Calculated properties

Crystal & Space group & Case & Theory & Result & experimental value \\
\hline
La-Ir-Au compound La3IrAu & No. 2 & 193Ir Mössbauer effect & DFT-r2SCAN & iridium quadrupole splitting Δ -2.23 mm/s; main component V_zz of the EFG tensor at Ir -13.7 ×10²¹ V/m²; (V_xx − V_yy)/V_zz at the Ir site 0.61 & - \\
L10 MnAl & - & - & r2SCAN+SOC & magnetocrystalline anisotropy K -0.18 MJ/m³; magnetocrystalline anisotropy energy -0.032 meV per magnetic atom & MnAl (L1_0): magnetic anisotropy constant 1.7 MJ/m³ (298 K, uniaxial constant Ku) \\
CaGeO3 wollastonite & P-1 & La on Ca's site, site 2i at 0.26 0.43 0.71 & r2SCAN with HSE06 band edges & classical energy barrier for hole capture by multiphonon emission at charge 0 0.50 eV; PL peak position for radiative hole capture by the 0 charge state 2.18 eV & - \\
scandium tungsten oxide Sc6WO12 & No. 148 & W-on-Sc antisite defect (WSc), at the defect's most favorable μ limit & r2SCAN with HSE06 band edges & defect formation energy E^f for a mid-gap Fermi level -2.41 eV & - \\